Compound & Space group & System & Method & Remark & Result \\
\hline
the gas-phase protolysis Ru(CH2CHCH2)2(cod) + HCOOH → Ru(CH2CHCH2)(HCOO)(cod) + CH3CHCH2 & - & cod: 1,5-cyclooctadiene & ωB97X-D3(BJ) & - & length of the reacting Ru–C bond in the first reactant 2.17 Å; Mayer bond index for the Ru-C bond that reacts in the first reactant 1.85; q(Ru) (Hirshfeld, reactant 1) 0.40 e; length of the reacting H–O bond in the second reactant 0.97 Å; Mayer bond order in reactant 2 of the H–O bond involved in the reaction 0.95 \\
gas-phase ligand exchange SiH3N(CH3)2 + Si(CH3)3(N(CH3)2) → SiH2(N(CH3)2)2 + SiH(CH3)3 & - & - & transition-state theory with Eckart tunneling on PW6B95-D3(BJ)//ωB97X-D3(BJ) & not checked against measurements; part of the path wasn't followed, so the barrier may be higher & log10(k$_{∞}$/cm³ molecule⁻¹ s⁻¹) at 100 °C -31.4; log10(k$_{∞}$/cm³ molecule⁻¹ s⁻¹) at 200 °C -28.4; log10(k$_{∞}$/cm³ molecule⁻¹ s⁻¹) at 300 °C -26.5; log10(k$_{∞}$/cm³ molecule⁻¹ s⁻¹) at 400 °C -25.0 \\
amorphous gallium-zinc oxide (1:5 Ga:Zn) & - & O atom (bonded to 1 Ga and 3 Zn; 3.21 Å from the defect) at an O vacancy (charge +2; the missing O was bonded to 1 Ga and 2 Zn; nearest metals Zn at 2.0 Å, Zn at 2.7 Å, Ga at 2.7 Å, Zn at 2.8 Å and Zn at 3.0 Å) & HSE06 on r2SCAN geometries & such values missed their lab check; a learned potential made the glass; includes a lasting rearrangement of the glass & ¹⁷O quadrupolar coupling constant C_Q 4.01 MHz \\
amorphous oxide with a metal composition of In:Ga:Zn = 1:3:6 & - & Zn atom (bonded to 4 O; 1.82 Å from the defect) at an O vacancy (charge +2; the missing O was bonded to 1 Ga and 2 Zn; nearest metals Zn at 1.8 Å, Ga at 2.4 Å, Zn at 2.5 Å, Zn at 2.7 Å and Ga at 2.8 Å) & r2SCAN & such values missed their lab check; a learned potential made the glass; includes a lasting rearrangement of the glass & C_Q(⁶⁷Zn) -8.8 MHz; asymmetry parameter η of the electric field gradient tensor 0.86 \\
polar orthorhombic HfO$_{2}$ (space group 29) with cation-site Ba at 6.25% and compensating O vacancies on 3.12% of the O sublattice & - & (111) film, in-plane biaxial strain 0%, a single quasi-random Hf$_{30}$Ba$_{2}$O$_{62}$ configuration & r2SCAN+rVV10 & - & Ba effective coordination number 6.7; mean bond length of barium atoms 2.599 Å; Hf effective coordination number 6.5; mean bond length of hafnium atoms 2.125 Å; O effective coordination number 3.2; mean bond length of oxygen atoms 2.126 Å \\
InAs & F$\bar{4}$3m & fully relaxed (110)[001] shear deformation & r2SCAN & - & ΔV/V$_{0}$ at shear strain γ = 21% -0.1 %; ΔV/V$_{0}$ at shear strain γ = 24.5% -0.3 %; ΔV/V$_{0}$ at shear strain γ = 26.2% -0.5 %; ΔV/V$_{0}$ at shear strain γ = 27.1% -0.7 %; ΔV/V$_{0}$ at shear strain γ = 28% -1.4 % \\
O-vacancy defect near the interface between Al$_{2}$SiO$_{5}$ and GaN(0001) & - & 4.0 Å deep in amorphous Al$_{2}$SiO$_{5}$, from the Ga-face GaN(0001) interface (no. 1), at a site with bonds to 2 Al and 1 Si & r2SCAN & one site in one model; one charge is only metastable; a nearby site is lower; a lower state of another sort isn't counted; includes a wider rearrangement of the stack; a lower structure may be missing; the same calculation in HSE06 missed its lab check & E(+2/+1) − E$_{V}$, with E$_{V}$ of GaN 2.73 eV \\
amorphous gallium-zinc oxide (5:1 Ga:Zn) & - & O atom (neighbours Ga at 1.88 Å (which has 4 O), Ga at 1.89 Å (4 O), Ga at 1.91 Å (4 O)), non-defective cell, melt-quench realization 5, spectrum broadened by 1 eV, photon energies calibrated using the experimental ZnO peak & r2SCAN with half a core hole & not checked against measurements; a learned potential made the glass & O K-edge XAS peak cross-section (1st of 3 peaks) 1.46 Mb; O K-edge XANES peak height (absolute cross section, 2nd of 3 peaks) 1.23 Mb; peak absorption cross section σ$_{peak}$ at the oxygen K edge (3rd peak out of 3) 0.40 Mb \\
RuTi & Pm$\bar{3}$m & bound Cl–vacancy pair, with the vacancy on the Ti site, & r2SCAN+rVV10 on rescaled r2SCAN geometries & not checked against measurements & base-10 logarithm of the number of vacancies per host atom needed to bind half of the chlorine atoms at 100 °C -61.7; base-10 logarithm of the number of vacancies per host atom needed to bind half of the chlorine atoms at 400 °C -34.9; base-10 logarithm of the number of vacancies per host atom needed to bind half of the chlorine atoms at 800 °C -22.5 \\
β-SiC & - & P$_{\mathrm{Si}}$–v$_{\mathrm{Si}}$ center, 3C polytype, charge 0, spin 3/2, about Cs symmetry, nucleus: Si with 4 C at 1.84 to 1.90 Å, 1.84 Å from the atom with the most spin & PBEsol on HSE06 geometries & - & Voronoi spin population of the atom 0.014 electrons \\
reaction SiH3CH3* → CH3* + SiH3* on Si-terminated PtSi(011) (axes b < a < c) precovered with 15.8 Si per nm² & - & lateral cell area: 1.58 nm² & harmonic transition-state theory on r2SCAN+rVV10//rev-vdW-DF2 & the same calculation in rev-vdW-DF2 missed its lab check on clean surfaces' barriers; the search may have missed a lower arrangement of the layer & log10(k$_{1}$/s⁻¹), forward step, T = 200 °C -8.1; log10(k$_{1}$/s⁻¹), forward step, T = 300 °C -4.7; log10(k$_{1}$/s⁻¹), forward step, T = 400 °C -2.2; log10 of the reactive sticking coefficient at 300 °C -16.8 \\
ZrC & Fm$\bar{3}$m & vacancy-assisted antimony migration, at a Zr lattice site with a paired Zr vacancy, rich limits bounded by the pure elements or by spontaneously forming vacancies, no competing compounds included & r2SCAN & this method missed its lab check; a lower path may be missing; diffusion in real samples may be far faster & diffusion activation energy at the equilibrium vacancy concentration under Zr-rich conditions 9.97 eV; diffusion activation energy at the equilibrium vacancy concentration under C-rich conditions 8.83 eV \\